DFT results

crystal  system  theory  remark  result
reaction [Ag(H2O)4]⁺ + C2H8N2 ⇌ [Ag(C2H8N2)(H2O)2]⁺ + 2 H2O in water  ligand, in any protonation state: ethylenediamine  PBE0-D3(BJ)/SMD//B3LYP-D4 with 12 explicit outer waters  the same calculation in ωB97M-V/SMD missed its lab check; the method's mean absolute error on like measurements is 2.2 log units; a structure keeps a stray imaginary mode  common logarithm of the equilibrium binding constant at 25 °C 5.3
aqueous equilibrium [Cr(H2O)6]³⁺ + C6H5O7³⁻ ⇌ [Cr(C6H5O7)(H2O)3] + 3 H2O  ligand, in any protonation state: citrate  ωB97M-V/SMD//B3LYP-D4 with 12 explicit outer waters  this method missed its lab check; the method's mean absolute error on like measurements is 1.8 log units  common logarithm of the equilibrium binding constant at 25 °C 18.9; standard Gibbs free energy change for the reaction at 25 °C -107.8 kJ/mol
displacement of 2 H2O from [ZrCl2(H2O)6]²⁺ by Cl⁻ to yield [ZrCl3(H2O)4]⁺ in water  -  ωB97M-V/SMD//B3LYP-D4 with 12 explicit outer waters  this method missed its lab check; the method's mean absolute error on like measurements is 1.8 log units  common logarithm of the equilibrium binding constant at 25 °C -1.5; standard Gibbs free energy change for the reaction at 25 °C 8.7 kJ/mol
the aqueous equilibrium [Au(NH3)(H2O)]⁺ + NH3 ⇌ [Au(NH3)2]⁺ + H2O  -  LC-ωPBE-D3(BJ)/SMD//B3LYP-D4 with no outer waters  the same calculation in ωB97M-V/SMD missed its lab check; the method's mean absolute error on like measurements is 8.8 log units  common logarithm of the equilibrium binding constant at 25 °C 13.4
complexation equilibrium [Ni(H2O)6]²⁺ + NO3⁻ ⇌ [Ni(NO3)(H2O)5]⁺ + H2O in water  ligand, in any protonation state: nitrate  ωB97M-V/SMD//B3LYP-D4 with 12 explicit outer waters  this method missed its lab check; the method's mean absolute error on like measurements is 1.8 log units  common logarithm of the equilibrium binding constant at 25 °C 0.9; standard Gibbs free energy change for the reaction at 25 °C -5.2 kJ/mol
formation of [In(NH3)5(H2O)]³⁺ from [In(NH3)4(H2O)2]³⁺ and NH3 in water with loss of H2O  -  ωB97M-V/SMD//B3LYP-D4 with 12 explicit outer waters plus a DLPNO-CCSD(T) correction found without them  the same calculation in ωB97M-V/SMD missed its lab check; the method's mean absolute error on like measurements is 2.3 log units  common logarithm of the equilibrium binding constant at 25 °C 2.8
complexation equilibrium [Ni(H2O)6]²⁺ + C3H3N2⁻ ⇌ [Ni(C3H4N2)(OH)(H2O)4]⁺ + H2O in water  ligand, in any protonation state: imidazole  r2SCAN-D4/SMD//B3LYP-D4 with no outer waters  the same calculation in ωB97M-V/SMD missed its lab check; the method's mean absolute error on like measurements is 8.8 log units  common logarithm of the equilibrium binding constant at 25 °C 11.6
complexation equilibrium [Ru(H2O)6]²⁺ + NO3⁻ ⇌ [Ru(NO3)(H2O)5]⁺ + H2O in water  ligand, in any protonation state: nitrate  DLPNO-CCSD(T)/CBS//B3LYP-D4 plus ωB97M-V/SMD solvation with no outer waters  the same calculation in ωB97M-V/SMD missed its lab check; the method's mean absolute error on like measurements is 9.5 log units  common logarithm of the equilibrium binding constant at 25 °C 5.5
complexation equilibrium [Zn(H2O)6]²⁺ + C2H3N4⁻ ⇌ [Zn(C2H3N4)(H2O)5]⁺ + H2O in water  ligand, in any protonation state: 3-amino-1,2,4-triazole  ωB97M-V/C-PCM//B3LYP-D4 with no outer waters  the same calculation in ωB97M-V/SMD missed its lab check  common logarithm of the equilibrium binding constant at 25 °C 12.0
complexation equilibrium [Zn(H2O)6]²⁺ + C4H4NO2⁻ ⇌ [Zn(C4H4NO2)(H2O)5]⁺ + H2O in water  ligand, in any protonation state: succinimidate  ωB97M-V/C-PCM//B3LYP-D4 with no outer waters  the same calculation in ωB97M-V/SMD missed its lab check  common logarithm of the equilibrium binding constant at 25 °C 14.8
the aqueous equilibrium [Zn(H2O)6]²⁺ + NO3⁻ ⇌ [Zn(NO3)(H2O)5]⁺ + H2O  ligand, in any protonation state: nitrate  ωB97M-V/SMD//B3LYP-D4 with 12 explicit outer waters plus a DLPNO-CCSD(T) correction found without them  the same calculation in ωB97M-V/SMD missed its lab check; the method's mean absolute error on like measurements is 2.3 log units  common logarithm of the equilibrium binding constant at 25 °C 1.0
[Al(H2O)6]³⁺(aq) + C5HF6O2⁻(aq) ⇌ [Al(C5HF6O2)(H2O)4]²⁺(aq) + 2 H2O  ligand, in any protonation state: hexafluoroacetylacetonate  PBE0-D3(BJ)/SMD//B3LYP-D4 with 12 explicit outer waters  the same calculation in ωB97M-V/SMD missed its lab check; the method's mean absolute error on like measurements is 2.2 log units  common logarithm of the equilibrium binding constant at 25 °C 5.8
the aqueous equilibrium [Sn(H2O)5]²⁺ + C6H4N3⁻ ⇌ [Sn(C6H5N3)(OH)(H2O)2]⁺ + 2 H2O  ligand, in any protonation state: benzotriazole  DLPNO-CCSD(T)/CBS//B3LYP-D4 plus ωB97M-V/SMD solvation with no outer waters  the same calculation in ωB97M-V/SMD missed its lab check; the method's mean absolute error on like measurements is 9.5 log units  common logarithm of the equilibrium binding constant at 25 °C 11.5
aqueous complexation of the [Pb(NO3)(H2O)4]⁺ cation by the NO3⁻ anion to produce [Pb(NO3)2(H2O)2] + 2 H2O  ligand, in any protonation state: nitrate  r2SCAN-D4/SMD//B3LYP-D4 with no outer waters  the same calculation in ωB97M-V/SMD missed its lab check; the method's mean absolute error on like measurements is 8.8 log units; a structure keeps a stray imaginary mode  common logarithm of the equilibrium binding constant at 25 °C 4.7
the aqueous equilibrium [Ga(NH3)2(H2O)4]³⁺ + NH3 ⇌ [Ga(NH3)3(H2O)3]³⁺ + H2O  -  DLPNO-CCSD(T)/CBS//B3LYP-D4 plus ωB97M-V/SMD solvation with no outer waters  the same calculation in ωB97M-V/SMD missed its lab check; the method's mean absolute error on like measurements is 9.5 log units  common logarithm of the equilibrium binding constant at 25 °C 6.5
[Ga(H2O)6]³⁺(aq) + C2H4NO2⁻(aq) ⇌ [Ga(C2H4NO2)(H2O)4]²⁺(aq) + 2 H2O  ligand, in any protonation state: glycinate  LC-ωPBE-D3(BJ)/SMD//B3LYP-D4 with no outer waters  the same calculation in ωB97M-V/SMD missed its lab check; the method's mean absolute error on like measurements is 8.8 log units  common logarithm of the equilibrium binding constant at 25 °C 23.3